| compound | symmetry | method | result |
|---|---|---|---|
| Sc4Ir5Al | P4/mmm, #123 | r2SCAN | density of states at the Fermi level 0.16 per eV per atom |
| Rb4NpPu3O8 | R-3m | r2SCAN | energy above the hull (EAH) 42 meV per atom; E_coh 5.16 eV per atom; volumetric mass density 8.06 g cm⁻³; formation energy with SOC -2.646 eV per atom |